Simulation summary

crystal & symmetry & functional & G [GPa] & tensile modulus [GPa] \\
\hline
ScHfZrN$_{3}$ & P3m1 & r2SCAN & 175 & 425 \\